crystal & space group & case & method & volume per atom [Å³ per atom] \\
\hline
MgHg3Zn2S6 & P3m1 & - & MACE-MPA-0+D3(BJ) (machine-learned potential) & 23.1 \\
Ti5MoN6 & C2/m & -2.4% uniaxial strain along [001] & r2SCAN & 9.5 \\